Simulation summary

low-density amorphous InGaZnO$_{4}$ (5.24 g/cm³), O atom (neighbours Ga at 1.83 Å (which has 4 O), Zn at 1.92 Å (3 O), Zn at 2.04 Å (4 O)), melt-quench model no. 6, without defects, 1 eV smearing, energy calibration from the experimental ZnO peak position; LAK with a full core hole on r²SCAN geometries (remark: such values missed their lab check; a learned potential made the glass); onset of the O K-edge absorption (where the cross-section reaches 0.25 Mb) 531.85 eV; centroid of the O K-edge absorption (over 528 to 548 eV) 538.65 eV; peak energy of the O K-edge absorption (1st of 2 peaks) 533.7 eV; peak energy of the O K-edge absorption (2nd of 2 peaks) 542.3 eV